Simulation summary

Q: What does r2SCAN+rVV10 give for In₄NAs₂P (R3m, no. 160)?
A: The density of states within about 0.2 eV of the Fermi level is 0.084 states/eV per atom.

Task: estimate the RPA@r2SCAN result for GaBN₂ (P4̄m2, no. 115) (remark: doubtful: the cell and its end members may not have kept one structure).
Answer: energy of mixing from GaN and BN in the F-43m structure 359.2 meV/atom

Q: What does GGA-PBEsol give for CuSnBi (P6₃mc, no. 186)?
A: The volume is 23.9 Å³ per atom.

Q: What does r²SCAN give for Zr2CoIr3In2 (C222) (+1% biaxial strain in the (010) plane)?
A: The longest distance from Ir to its first shell of neighbours is 3.083 Å and the strain normal to the (010) plane is -1.109 %.